According to optB86b-vdW, PdCu2Ag6 (Immm) (remark: doubtful: it includes the strain energy of another functional's geometry) has a ΔH_mix relative to PdCu8 (I4/mmm) and PdAg8 (I4/mmm) of 57.12 meV/atom.